* ordered Hf0.5Zr0.5O2 (space group Pc, monoclinic), vacancy-Mg pair (v_O–Mg_Hf), on the O site with 2 Hf + 2 Zr neighbours at a mean 2.19 Å, net spin 1 μB at charge -1 and 0 μB at charge -2, in a metastable form at charge -1: HSE (remark: the host also self-traps holes; such energies were too low in their lab check) vertical optical emission energy, defect to valence band, charge -2 before capture 3.40 eV, vertical valence-band-to-defect transition energy, initial charge -1 5.23 eV
* diamond-cubic Ge (space group Fd-3m), C on Ge's site next to a vacancy of Ge, at the measured lattice, charge -2, spin 1, about Cs symmetry, nucleus: Ge with 3 Ge at 2.49 to 2.52 Å, 4.19 Å from the atom with the most spin, mean of 2 alike: HSE net unpaired spin inside the atomic Voronoi polyhedron 0.181 electrons, PAW-sphere s spin population of the atom 0.051 electrons, spin-up minus spin-down p occupation in the atom's PAW sphere 0.069 electrons, d-projected spin magnetization within the atom's PAW sphere 0.001 electrons
* N-incorporated SiO2 on 4H-SiC(11-20), Si atom (bonded to 4 O at 1.60 to 1.64 Å; 6.1 Å from the defect's centre; 3.5 Å into the amorphous SiO2 from the other interface) at interstitial H (charge +1; 3.1 Å into the amorphous SiO2 from the interface) in a stack: r2SCAN ΔSCF on HSE06 geometries (remark: atoms' shifts narrowly missed their lab check; one small model of the interface; the frozen core made Si's shifts 12% too large in test molecules) XPS binding-energy shift of Si 2p from the same atom's defect-free value 0.48 eV
* a-In–Ga–Zn–O with cation ratio In:Ga:Zn = 1:3:6, O atom (bonded to 1 Ga and 2 Zn; to 1 Ga and 3 Zn without the defect; 1.76 Å from the defect) at interstitial H (charge +1; as a hydroxyl; nearest metals Zn at 2.2 Å, Zn at 2.4 Å, Ga at 2.4 Å, In at 2.7 Å and Zn at 2.8 Å): r²SCAN (remark: not checked against measurements; a learned potential made the glass; without the cell's charged background, about 0.2 eV higher per unit of positive charge; with the core hole its sign may differ) O 1s binding energy shift without final-state effects, relative to the O average in the defect-free film 0.04 eV, initial-state contribution to the O 1s binding energy shift, referenced to the same atom with no defect present -0.02 eV